First-principles data

AlN, $\mathrm{N_{i}}$–$\mathrm{Zr_{Al}}$ complex, charge +1, spin 1/2, about C1 symmetry, nucleus: N with 4 Al at 1.86 to 1.91 Å, 2.79 Å from the atom with the most spin by r2SCAN on HSE06 geometries (remark: in a test radical the isotropic part was over 25% off the all-electron value) -> isotropic part of the nitrogen-14 hyperfine tensor 7.41 MHz, axial part b of the ¹⁴N hyperfine interaction (A∥ = a$_{iso}$ + 2b) 1.97 MHz
GaN, $\mathrm{N_{i}}$–$\mathrm{Sc_{Ga}}$ complex, charge +1, spin 1, about Cs symmetry, nucleus: N with 1 N at 1.26 Å, 2 Ga at 1.98 Å and 1 Sc at 2.59 Å, part of the defect, 1.26 Å from the atom with the most spin by r2SCAN on HSE06 geometries (remark: in a test radical the isotropic part was over 25% off the all-electron value) -> isotropic part of the nitrogen-14 hyperfine tensor 21.2 MHz, axial part b of the ¹⁴N hyperfine interaction (A∥ = a$_{iso}$ + 2b) 9.97 MHz
cubic BN (F$\bar{4}$3m, #216), $\mathrm{Ni_{B}}$, charge 0, spin 3/2, about Td symmetry, nucleus: N with 4 B at 1.55 to 1.57 Å, 3.97 Å from the atom with the most spin, mean of 12 alike by DD-PBE0 on HSE06 geometries -> isotropic part of the nitrogen-14 hyperfine tensor 1.35 MHz, axial part b of the ¹⁴N hyperfine interaction (A∥ = a$_{iso}$ + 2b) 0.36 MHz, ¹⁴N nuclear quadrupole coupling constant -0.26 MHz, atomic spin population (Voronoi partitioning) 0.015 electrons
monoclinic HfO2 (P21/c), Ba on Hf's site next to N on O's site, charge +2, spin 1/2, on the O site with 3 Hf at a mean 2.08 Å, about C1 symmetry, nucleus: N with 2 O at 1.34 to 1.36 Å, 2 Hf at 2.26 to 2.67 Å and 1 Ba at 2.85 Å, part of the defect and with the most spin by DD-PBE0 on HSE06 geometries -> isotropic part of the nitrogen-14 hyperfine tensor 47.2 MHz, axial part b of the ¹⁴N hyperfine interaction (A∥ = a$_{iso}$ + 2b) 38.7 MHz, ¹⁴N nuclear quadrupole coupling constant 5.19 MHz, atomic spin population (Voronoi partitioning) 0.618 electrons
cubic Y$_2$O$_3$, $\mathrm{N_{O}}$–$\mathrm{N_{O}}$ complex, charge +3, spin 1/2, about C1 symmetry, nucleus: N with 1 N at 1.18 Å and 3 Y at 2.42 to 2.95 Å, part of the defect and with the most spin by HSE06 -> isotropic part of the nitrogen-14 hyperfine tensor 8.59 MHz, axial part b of the ¹⁴N hyperfine interaction (A∥ = a$_{iso}$ + 2b) 23.9 MHz, ¹⁴N nuclear quadrupole coupling constant 5.32 MHz, η$_Q$ 0.07, atomic spin population (Voronoi partitioning) 0.435 electrons, s contribution to the site's PAW-sphere spin magnetisation 0.008 electrons
beta-Si$_3$N$_4$ (P6$_3$/m, #176), vanadium-on-Si substitution, charge -2, spin 3/2, about Cs symmetry, nucleus: N with 2 Si at 1.66 Å and 1 V at 2.00 Å, 2.0 Å from the atom with the most spin by DD-PBE0 on HSE06 geometries -> isotropic part of the nitrogen-14 hyperfine tensor -3.78 MHz, axial part b of the ¹⁴N hyperfine interaction (A∥ = a$_{iso}$ + 2b) -0.06 MHz, ¹⁴N nuclear quadrupole coupling constant 1.40 MHz, atomic spin population (Voronoi partitioning) 0.054 electrons
monoclinic ZrO2 (P21/c), Hf on Zr's site next to N on O's site, charge +2, spin 1/2, on the O site with 3 Zr at a mean 2.09 Å, about C1 symmetry, nucleus: N with 1 O at 1.38 Å, 1 Zr at 2.16 Å and 1 Hf at 2.24 Å, part of the defect and with the most spin by HSE06 -> isotropic part of the nitrogen-14 hyperfine tensor 32.8 MHz, axial part b of the ¹⁴N hyperfine interaction (A∥ = a$_{iso}$ + 2b) 39.8 MHz, ¹⁴N nuclear quadrupole coupling constant -6.81 MHz, η$_Q$ 0.52, atomic spin population (Voronoi partitioning) 0.775 electrons, s contribution to the site's PAW-sphere spin magnetisation 0.021 electrons
anatase TiO2 (I41/amd), F on O's site next to N on O's site, charge +1, spin 1/2, about Cs symmetry, nucleus: N with 3 Ti at 2.00 to 2.05 Å, part of the defect and with the most spin by HSE06 (remark: this charge is never the stable one) -> isotropic part of the nitrogen-14 hyperfine tensor 21.1 MHz, axial part b of the ¹⁴N hyperfine interaction (A∥ = a$_{iso}$ + 2b) 36.6 MHz, ¹⁴N nuclear quadrupole coupling constant 5.66 MHz, η$_Q$ 0.17, atomic spin population (Voronoi partitioning) 0.857 electrons, s contribution to the site's PAW-sphere spin magnetisation 0.018 electrons